Simulation summary

formula; space group; system; functional; third-order force as a percentage of the second-order force for classical thermal displacements; percent 4-phonon contribution to τ⁻¹ of heat-carrying phonons; coherence contribution to lattice thermal conductivity in percent
La2GaAlO6; C2/m, #12; 300 K; r2SCAN; 13; 11; 11